{"formula": "C4H6MnO5", "sg": "Pna2_1", "xc": "r²SCAN+U+rVV10", "H–O nearest-neighbor distance [angstrom]": 0.98, "H–C nearest-neighbor distance [angstrom]": 1.09, "C–O nearest-neighbor distance [angstrom]": 1.25, "Mn–O nearest-neighbor distance [angstrom]": 2.11}
{"formula": "Cs3TlF6", "sg": "I4/mmm", "xc": "r²SCAN", "Tl–F nearest-neighbor distance [angstrom]": 2.13, "Cs–F nearest-neighbor distance [angstrom]": 2.88}
{"formula": "K2UBr2Cl4", "sg": "C2/m", "xc": "r²SCAN+U", "U–Cl nearest-neighbor distance [angstrom]": 2.62, "U–Br nearest-neighbor distance [angstrom]": 2.82, "K–Cl nearest-neighbor distance [angstrom]": 3.25}
{"formula": "Ni2RhIrAl4", "sg": "R-3m", "xc": "r²SCAN", "Ni–Al nearest-neighbor distance [angstrom]": 2.54, "Rh–Al nearest-neighbor distance [angstrom]": 2.54, "Ir–Al nearest-neighbor distance [angstrom]": 2.55}
{"formula": "Ti4Pt5Al", "sg": "P4/mmm", "xc": "r²SCAN", "Ti–Pt nearest-neighbor distance [angstrom]": 2.72, "Pt–Al nearest-neighbor distance [angstrom]": 2.74, "first-neighbor distance r(Ti–Ti) [angstrom]": 2.74}
{"formula": "Ba5Bi2OS", "sg": "P4/mmm", "xc": "r²SCAN+rVV10", "Ba–O nearest-neighbor distance [angstrom]": 2.58, "Ba–S nearest-neighbor distance [angstrom]": 3.03, "Ba–Bi nearest-neighbor distance [angstrom]": 3.59}
{"formula": "RhSCl", "sg": "P3m1", "xc": "r²SCAN+rVV10", "Rh–S nearest-neighbor distance [angstrom]": 2.29, "Rh–Cl nearest-neighbor distance [angstrom]": 2.51}
{"formula": "Y6GeTe2Se3", "sg": "C2/m", "xc": "r²SCAN+rVV10", "Y–Ge nearest-neighbor distance [angstrom]": 2.83, "Y–Se nearest-neighbor distance [angstrom]": 2.85, "Y–Te nearest-neighbor distance [angstrom]": 3.07}
{"formula": "RbNiPS4", "sg": "I4/mcm", "xc": "r²SCAN+rVV10", "P–S nearest-neighbor distance [angstrom]": 2.05, "Ni–S nearest-neighbor distance [angstrom]": 2.20, "Rb–S nearest-neighbor distance [angstrom]": 3.41}
{"formula": "Co5Ir", "sg": "Pmmn", "xc": "r²SCAN", "first-neighbor distance r(Co–Co) [angstrom]": 2.47, "Co–Ir nearest-neighbor distance [angstrom]": 2.54}
{"formula": "Li6Mn5Fe(BO3)6", "sg": "Pm", "xc": "r²SCAN+U", "B–O nearest-neighbor distance [angstrom]": 1.38, "Li–O nearest-neighbor distance [angstrom]": 1.93, "Mn–O nearest-neighbor distance [angstrom]": 2.06, "Fe–O nearest-neighbor distance [angstrom]": 2.09}
{"formula": "Fe3Sn", "sg": "Pmmn", "xc": "r²SCAN", "first-neighbor distance r(Fe–Fe) [angstrom]": 2.46, "Fe–Sn nearest-neighbor distance [angstrom]": 2.71}